Computed values

formula, space group, case, method, remark, result
GeBiSbTe₄, R3m, -, rev-vdW-DF2, -, D(E) averaged from about 0.2 eV below to about 0.2 eV above E_F 0.174 states/eV per atom
Ba₂HfRuO₆, P4/mmm, (001) plane strained biaxially by +0.8%, DFT (PBEsol), not the ground state, D(E) averaged from about 0.2 eV below to about 0.2 eV above E_F 0.408 states/eV per atom; spin polarization near E_F 2.27 %; largest local magnetic moment (spin contribution) 0.981 Bohr magnetons
Tl₃Ge, P6₃/mmc, keeping the Tl₃Pb lattice, DFT (r2SCAN), doubtful, D(E) averaged from about 0.2 eV below to about 0.2 eV above E_F 0.551 states/eV per atom
Y₂Re₄SiGeC₂, Amm2, (001) plane strained biaxially by -2.4%, DFT (r2SCAN), "doubtful: the average over energy may be far from the value at the Fermi level itself, and can even change the other way", D(E) averaged from about 0.2 eV below to about 0.2 eV above E_F 0.499 states/eV per atom
Hf₂V, P3̄m1, -, DFT (r2SCAN), -, D(E) averaged from about 0.2 eV below to about 0.2 eV above E_F 0.875 states/eV per atom
Ge₂ZrNbO₆, Pmm2, -, DFT (PBE), -, D(E) averaged from about 0.2 eV below to about 0.2 eV above E_F 0.216 states/eV per atom
Ta2Nb2CN3, I4/mmm, at 7.5 GPa, DFT (r2SCAN), -, D(E) averaged from about 0.2 eV below to about 0.2 eV above E_F 0.436 states/eV per atom
TaZrN₂, P3m1, -, DFT (r2SCAN), -, D(E) averaged from about 0.2 eV below to about 0.2 eV above E_F 0.682 states/eV per atom; average band velocity magnitude at E_F 2.997 10⁵ m/s